First-principles data

Y2Ag3Zn [Pmm2]; r2SCAN; reflectance at a wavelength of 450 nm: 47 %; reflectance at a wavelength of 550 nm: 71 %; reflectance at a wavelength of 633 nm: 74 %; reflectance at a wavelength of 650 nm: 74 %
magnesium scandium niobium nitride Mg$_{4}$ScNb$_{3}$N$_{8}$ [R-3m, rhombohedral]; r2SCAN; reflectance at a wavelength of 450 nm: 34 %; reflectance at a wavelength of 550 nm: 22 %; reflectance at a wavelength of 633 nm: 15 %; reflectance at a wavelength of 650 nm: 13 %
titanium rhodium nitride Ti$_{4}$RhN$_{2}$ [Cmcm, orthorhombic]; r2SCAN; reflectance at a wavelength of 450 nm: 47 %; reflectance at a wavelength of 550 nm: 51 %; reflectance at a wavelength of 633 nm: 58 %; reflectance at a wavelength of 650 nm: 58 %
intermetallic Ni$_{2}$IrPd [P4/mmm, tetragonal]; r2SCAN; reflectance at a wavelength of 450 nm: 72 %; reflectance at a wavelength of 550 nm: 76 %; reflectance at a wavelength of 633 nm: 77 %; reflectance at a wavelength of 650 nm: 77 %
intermetallic La$_{4}$CoPt [C2/c, monoclinic]; r2SCAN; reflectance at a wavelength of 450 nm: 49 %; reflectance at a wavelength of 550 nm: 49 %; reflectance at a wavelength of 633 nm: 48 %; reflectance at a wavelength of 650 nm: 48 %
intermetallic TaNb$_{3}$W$_{2}$Mo$_{6}$ [Immm, orthorhombic]; r2SCAN; reflectance at a wavelength of 450 nm: 61 %; reflectance at a wavelength of 550 nm: 59 %; reflectance at a wavelength of 633 nm: 61 %; reflectance at a wavelength of 650 nm: 61 %
intermetallic ZrIrIn [P-62m, hexagonal]; r2SCAN; reflectance at a wavelength of 450 nm: 52 %; reflectance at a wavelength of 550 nm: 52 %; reflectance at a wavelength of 633 nm: 50 %; reflectance at a wavelength of 650 nm: 50 %
intermetallic HfRh$_{5}$Zn$_{2}$ [I4/mmm, tetragonal]; r2SCAN; reflectance at a wavelength of 450 nm: 59 %; reflectance at a wavelength of 550 nm: 66 %; reflectance at a wavelength of 633 nm: 62 %; reflectance at a wavelength of 650 nm: 62 %